- Ir$_{4}$GaSn$_{2}$Pb [P-6m2], superlattice with 1/1 periodicity: PBEsol E$_{f}$ -0.06 eV per atom
- CaCo2SiGe [I4mm]: HSE12s calculated bandgap 0.00 eV